DFT results

With PBEsol, we obtain for the (010) surface of MgCd2O3 (space group Cc) (15.6 Å film) a γ_surf of 1.1 J m⁻².

With r2SCAN, we obtain for the (101) surface of SrLa3Zn2 (space group P4/mmm) (7.2 Å film) a γ_surf of 0.8 J m⁻².

Calculations on the (1 1 0) facet of Y2NiN2 (space group I4/mmm, no. 139) (film thickness 9.7 Å) with LDA (remark: doubtful: it includes the strain energy of another functional's geometry) yield a γ_surf of 1.3 J m⁻².

Calculations on the (10-10) facet of Ca3Pd2In3Ge (space group P-62m, no. 189) (film thickness 6.6 Å) with HSE12s (remark: doubtful: it includes the strain energy of another functional's geometry) yield a γ_surf of 0.8 J m⁻².

With r2SCAN, we obtain for the (0 0 1) facet of NbCuTe2 (space group P2_1/m, no. 11) (film thickness 20.6 Å) a γ_surf of 0.5 J m⁻².

With EAM (force field), we obtain for the (11-20) facet of ZrAgAl (space group P6_3/mmc, no. 194) (film thickness 9.1 Å) a γ_surf of 1.1 J m⁻².

Calculations on the (110) surface of Ga2Si2O7 (space group C2/m) (9.7 Å film) with PBEsol yield a γ_surf of 0.7 J m⁻².

With LDA, we obtain for the (0 0 1) facet of Mg4CuGa (space group C2/c, no. 15) (film thickness 9.5 Å) (remark: doubtful: it includes the strain energy of another functional's geometry) a γ_surf of 1.1 J m⁻².

With r²SCAN+SOC, we obtain for the (0 1 0) facet of Y6GeTe3Se2 (space group C2/m, no. 12) (film thickness 18.6 Å) (remark: doubtful: it includes the strain energy of another functional's geometry) a γ_surf of 0.8 J m⁻².

Calculations on the (110) surface of TaWSi4 (space group P4/mmm) (11.4 Å film) with MS0 (remark: doubtful: it includes the strain energy of another functional's geometry) yield a γ_surf of 2.5 J m⁻².

Calculations on the (100) surface of In4SbTe3 (space group I4/mmm) (9.2 Å film) with HSE06 (remark: doubtful: it includes the strain energy of another functional's geometry) yield a γ_surf of 0.2 J m⁻².

Calculations on the (11-20) facet of ordered Rb0.5K0.5ZnP (space group P-3m1, no. 164) (film thickness 4.0 Å) with PBEsol yield a γ_surf of 0.5 J m⁻².